When Li2BaCl4 (space group I-42d) is calculated with r2SCAN+rVV10, the distance to the next valence band is 0.00 eV.